Calculated properties

| Compound | Symmetry | System | Functional | Remark | Change in the rigid work of separation per Au atom (from the pure crystal's) [eV] | Peak traction (in rigid separation, estimated at r2SCAN's peak opening) [GPa] | Relative change in the peak traction (from the pure crystal's, estimated at r2SCAN's peak opening) [%] |
|---|---|---|---|---|---|---|---|
| aluminum (Al) | Fm-3m | cleavage fracture on a (111) plane decorated with Au_Al substitutional defects, 3.63 Au per nm² or 1 per 4 primitive cells of the plane, neutral cell, cut between atomic planes 2.30 Å apart | RPBE on rescaled r2SCAN geometries | not checked against measurements | -0.26 | 10.1 | -6.5 |